Crystal, Case, Theory, Remark, Result
bare Cu(111) surface, "ordered monolayer of the carboxylic acid C5H10O2 (R-COOH → RCOO* + ½ H2, R = butyl), molecules packed at 3.64 per nm², 1 to a cell", optB88-vdW on rev-vdW-DF2 geometries, this kind of calculation missed its lab check; such changes were mostly too negative; noisy by about 0.05 eV, overlayer-induced change in work function ΔW -0.87 eV
bare monoclinic HfO2(-111), "ordered monolayer of the phosphonic acid C11H25O3P (R-PO(OH)2 → RPO3H* + H*, R = undecyl, H* on a surface anion), 4.58 molecules per nm², 2 per cell", rev-vdW-DF2, "this kind of calculation missed its lab check; such changes were mostly too negative; a proton has passed between the heads, so the equation gives their average form", Φ_coated − Φ_uncoated (step in E_vac at zero band bending) -1.33 eV
bare W(110) surface, "ordered monolayer of the phosphonic acid C6H7O3P (R-PO(OH)2 → RPO3H* + ½ H2, R = phenyl), molecules packed at 3.54 per nm², 1 to a cell", BEEF-vdW on rev-vdW-DF2 geometries, this kind of calculation missed its lab check; such changes were mostly too negative, overlayer-induced change in work function ΔW -2.18 eV
pristine α-Al2O3(0001), "ordered monolayer of C6H6O (R-OH → RO* + H*, R = phenyl, H* on a surface anion), molecules packed at 2.56 per nm², 1 to a cell", optB88-vdW on rev-vdW-DF2 geometries, this kind of calculation missed its lab check; such changes were mostly too negative, Φ_coated − Φ_uncoated (step in E_vac at zero band bending) -0.43 eV
bare Mo(110) surface, "ordered monolayer of the phosphonic acid C2H7O3P (R-PO(OH)2 → RPO3H* + ½ H2, R = ethyl), molecules packed at 4.09 per nm², 2 to a cell", r²SCAN+rVV10 on rev-vdW-DF2 geometries, this kind of calculation missed its lab check; such changes were mostly too negative, overlayer-induced change in work function ΔW -2.69 eV